Q: What does r2SCAN+rVV10 shifted to the HSE06 gap give for C14H15N5O4 [P-1]?
A: The calculated onset energy in excess of the band gap Eg is 1.26 eV, the direct absorption edge (α = 10 μm⁻¹) is 3.36 eV, the α_dir(589 nm) is 0.097 per μm and the photovoltaic efficiency limit of a 0.5 μm film from direct optical transitions is 4.7 %.

Task: estimate the r2SCAN shifted to the HSE06 gap result for ordered RuAs0.5P1.5 [Pm].
Answer: calculated onset energy in excess of the band gap Eg 0.80 eV, direct absorption edge (α = 10 μm⁻¹) 2.08 eV, α_dir(589 nm) 11 per μm and photovoltaic efficiency limit of a 0.5 μm film from direct optical transitions 11.9 %

Task: estimate the r2SCAN+rVV10 shifted to the HSE06 gap result for BaLaCuTe3 [Cmcm].
Answer: calculated onset energy in excess of the band gap Eg 0.55 eV, direct absorption edge (α = 10 μm⁻¹) 2.91 eV, α_dir(589 nm) 2.5 per μm and photovoltaic efficiency limit of a 0.5 μm film from direct optical transitions 16.0 %

Q: What does r2SCAN+rVV10 shifted to the HSE06 gap give for ordered CuBr1.5Cl0.5 [C2/m]?
A: The calculated onset energy in excess of the band gap Eg is 0.61 eV, the direct absorption edge (α = 10 μm⁻¹) is 2.33 eV, the α_dir(589 nm) is 0.00 per μm and the photovoltaic efficiency limit of a 0.5 μm film from direct optical transitions is 12.7 %.

Task: estimate the r2SCAN shifted to the HSE06 gap + spin-orbit coupling result for RbScTe2 [P6_3/mmc].
Answer: calculated onset energy in excess of the band gap Eg 0.67 eV, direct absorption edge (α = 10 μm⁻¹) 2.33 eV, α_dir(589 nm) 4.6 per μm and photovoltaic efficiency limit of a 0.5 μm film from direct optical transitions 13.5 %

Q: What does r2SCAN shifted to the HSE06 gap give for Mg2CdIO6 [R3]?
A: The calculated onset energy in excess of the band gap Eg is 0.34 eV, the direct absorption edge (α = 10 μm⁻¹) is 1.55 eV, the α_dir(589 nm) is 0.00 per μm and the photovoltaic efficiency limit of a 0.5 μm film from direct optical transitions is 8.5 %.

Task: estimate the r2SCAN shifted to the HSE06 gap + spin-orbit coupling result for RaPb2Se3 [Immm].
Answer: calculated onset energy in excess of the band gap Eg 0.14 eV, direct absorption edge (α = 10 μm⁻¹) 1.80 eV, α_dir(589 nm) 19 per μm and photovoltaic efficiency limit of a 0.5 μm film from direct optical transitions 29.1 %

Q: What does r2SCAN shifted to the HSE06 gap give for Na2AgPdF6 [P1]?
A: The calculated onset energy in excess of the band gap Eg is 0.27 eV, the direct absorption edge (α = 10 μm⁻¹) is 1.97 eV, the α_dir(589 nm) is 16 per μm and the photovoltaic efficiency limit of a 0.5 μm film from direct optical transitions is 20.8 %.

Q: What does r2SCAN shifted to the HSE06 gap give for Li3Tl2RhO6 [C2/m]?
A: The calculated onset energy in excess of the band gap Eg is 0.44 eV, the direct absorption edge (α = 10 μm⁻¹) is 2.63 eV, the α_dir(589 nm) is 0.44 per μm and the photovoltaic efficiency limit of a 0.5 μm film from direct optical transitions is 15.1 %.

Q: What does r2SCAN+rVV10 shifted to the HSE06 gap give for ordered Ba0.5Ca0.5Te [Pmmn]?
A: The calculated onset energy in excess of the band gap Eg is 0.58 eV, the direct absorption edge (α = 10 μm⁻¹) is 3.03 eV, the α_dir(589 nm) is 0.00 per μm and the photovoltaic efficiency limit of a 0.5 μm film from direct optical transitions is 5.6 %.

Task: estimate the r2SCAN+rVV10 shifted to the HSE06 gap result for Ce4Te3S4 [C2/m].
Answer: calculated onset energy in excess of the band gap Eg 0.37 eV, direct absorption edge (α = 10 μm⁻¹) 3.83 eV, α_dir(589 nm) 0.00 per μm and photovoltaic efficiency limit of a 0.5 μm film from direct optical transitions 6.8 %

Task: estimate the r2SCAN shifted to the HSE06 gap + spin-orbit coupling result for CsBi3S5 [Pnma].
Answer: calculated onset energy in excess of the band gap Eg 0.10 eV, direct absorption edge (α = 10 μm⁻¹) 1.91 eV, α_dir(589 nm) 16 per μm and photovoltaic efficiency limit of a 0.5 μm film from direct optical transitions 27.0 %